We ran HSE06 hybrid DFT on a vacancy of As next to a vacancy of Ga in zinc-blende GaAs in F-43m (charge -1, spin 1/2, about Cs symmetry, nucleus: As with 4 Ga at 2.45 to 2.46 Å, 6.21 Å from the atom with the most spin, mean of 2 alike) (remark: this charge is never the stable one; the isotropic part lacks core polarization; in a test radical the isotropic part was over 25% off the all-electron value) and found that its principal ⁷⁵As hyperfine value (smallest in size) is 25.3 MHz, its principal ⁷⁵As hyperfine value (middle in size) is 26.0 MHz and its principal ⁷⁵As hyperfine value (largest in size) is 39.2 MHz.
We ran HSE06 hybrid DFT on As on Si's site next to P on Si's site in alpha-quartz SiO2 in P3221 (charge -1, spin 1/2, about C1 symmetry, nucleus: As with 3 O at 1.82 to 2.07 Å, part of the defect and with the most spin) (remark: this charge is never the stable one; the isotropic part lacks core polarization; in a test radical the isotropic part was over 25% off the all-electron value) and found that its principal ⁷⁵As hyperfine value (smallest in size) is -370 MHz, its principal ⁷⁵As hyperfine value (middle in size) is -390 MHz and its principal ⁷⁵As hyperfine value (largest in size) is 527 MHz.
When a complex of As replacing Si and the C vacancy in 4H-silicon carbide in P63mc (4H polytype, charge +2, spin 1/2, on the hexagonal site of C and the hexagonal site of Si, about C3v symmetry, nucleus: As with 3 C at 1.95 Å, part of the defect and with the most spin) is calculated with HSE06 hybrid DFT (remark: the isotropic part lacks core polarization; in a test radical the isotropic part was over 25% off the all-electron value), the principal ⁷⁵As hyperfine value (smallest in size) is 1136 MHz, the principal ⁷⁵As hyperfine value (middle in size) is 1136 MHz and the principal ⁷⁵As hyperfine value (largest in size) is 1409 MHz.